Calculated properties

Within PET-OMat-S (machine-learned potential), indium replacing cadmium (In_Cd) (site 2 of 5) in Cd₅ZnS₃Te₃ in Cm (1 of 15 replaced) is found to have a substitution energy E_sub of 0.58 eV. Arsenic replacing selenium (As_Se) (site 1 of 5) in ordered NbMoS₁.₅Se₂.₅ in Cm (1 of 15 replaced) was studied in TM (remark: doubtful: it includes the strain energy of another functional's geometry), where its substitution energy E_sub equals 1.49 eV. Within PET-OMAD-S (machine-learned potential), Pb substituting for In (site 3 of 3) in NiIn6 in P4/mmm (1 in 24) (remark: doubtful: the cells may differ in a second way, such as a distortion that only some of them made, so their differences needn't come from the stated change) is found to have a substitution energy E_sub of 0.27 eV. S substituting for O (site 1 of 3) in CaSeO4 in Cmce (1 in 16) was studied in r²SCAN+rVV10, where its substitution energy E_sub equals 2.80 eV. Within PBEsol, Ti substituting for Sc (site 2 of 2) in Sc6SiSe3S2 in C2/m (1 in 18) is found to have a substitution energy E_sub of 1.30 eV. Bromine replacing tellurium (Br_Te) in ordered ZnSe₀.₇₅Te₀.₂₅ in Pmm2 (1 of 4 replaced) was studied in HSE06+D3(BJ) (remark: doubtful: it includes the strain energy of another functional's geometry), where its substitution energy E_sub equals 0.59 eV. Calcium replacing indium (Ca_In) in delafossite AgInO₂ (1 of 7 replaced) was studied in HSE06 (remark: doubtful: it includes the strain energy of another functional's geometry), where its substitution energy E_sub equals -0.99 eV. Within PBEsol, Hf substituting for Ti in Ti2RuAu in P4/mmm (1 in 16) is found to have a substitution energy E_sub of -0.05 eV. Within HSE06, Ta substituting for Nb in Ti4Nb4Rh in I4/mmm (1 in 12) is found to have a substitution energy E_sub of 0.08 eV. Bromine replacing tellurium (Br_Te) (site 2 of 3) in ordered Mg₀.₄Cd₀.₆Se₀.₄Te₀.₆ in Cm (1 of 9 replaced) was studied in PET-OMat-S (machine-learned potential), where its substitution energy E_sub equals -0.22 eV. Within r2SCAN, Bi substituting for Nb in NbS in P3m1 (1 in 18) is found to have a substitution energy E_sub of 4.63 eV. Selenium replacing tellurium (Se_Te) (site 4 of 4) in niobium molybdenum rhenium telluride NbMo₂ReTe₈ in Pmm2 (1 of 32 replaced) was studied in PET-OMAD-S (machine-learned potential) (remark: doubtful: it includes the strain energy of another functional's geometry), where its substitution energy E_sub equals -0.62 eV. Germanium replacing antimony (Ge_Sb) in scandium hafnium antimonide Sc₃Hf₂Sb₃ in P6₃/mcm (1 of 12 replaced) was studied in r2SCAN, where its substitution energy E_sub equals 0.12 eV. Bromine replacing tellurium (Br_Te) in palladium silver telluride Pd₅Ag₂Te in I4mm (1 of 4 replaced) was studied in PBEsol, where its substitution energy E_sub equals 1.83 eV. Bismuth replacing palladium (Bi_Pd) in L12 FePd₃ (1 of 24 replaced) was studied in PET-OMat-S (machine-learned potential), where its substitution energy E_sub equals 0.52 eV. Within HSE06, tantalum replacing niobium (Ta_Nb) (next to 12 Al) in Ti-Nb-Al compound Ti₃Nb₃Al₁₀ in Cmmm (1 of 6 replaced) is found to have a substitution energy E_sub of 0.49 eV. Gallium replacing copper (Ga_Cu) in orthorhombic Cu₂ZnSiS₄ (1 of 8 replaced) was studied in SG4 (remark: doubtful: it includes the strain energy of another functional's geometry), where its substitution energy E_sub equals 1.42 eV. Sb substituting for Se in HfSeH2 in R3m (1 in 16) was studied in N12 (remark: doubtful), where its substitution energy E_sub equals 2.18 eV. Within LDA, silver replacing zinc (Ag_Zn) (site 3 of 3) in Sr-Zn compound SrZn₁₁ in I4₁/amd (1 of 22 replaced) (remark: doubtful: it includes the strain energy of another functional's geometry) is found to have a substitution energy E_sub of -0.09 eV. Mercury replacing zinc (Hg_Zn) in Cu₂ZnSiSTe₃ in Cm (1 of 4 replaced) was studied in r²SCAN+SOC (remark: doubtful: it includes the strain energy of another functional's geometry), where its substitution energy E_sub equals 0.76 eV. Within MACE-MPA-0 (machine-learned potential), iron replacing iridium (Fe_Ir) (4-fold site) in hafnium iridium boride Hf₃Ir₅B₂ in P4/mbm (1 of 20 replaced) is found to have a substitution energy E_sub of 0.08 eV. Tungsten replacing titanium (W_Ti) (site 1 of 5) in titanium tantalum nitride Ti₅Ta₃N₄ in P4mm (1 of 20 replaced) was studied in r2SCAN, where its substitution energy E_sub equals 0.33 eV. Within r2SCAN, silicon replacing germanium (Si_Ge) (next to 3 Cu and 6 Sc) in scandium copper germanide ScCuGe in P31m (1 of 9 replaced) is found to have a substitution energy E_sub of 0.06 eV. Within optPBE-vdW, silver replacing magnesium (Ag_Mg) in strontium magnesium platinum germanide SrMg₂PtGe in I4mm (1 of 10 replaced) (remark: doubtful: it includes the strain energy of another functional's geometry) is found to have a substitution energy E_sub of 0.75 eV.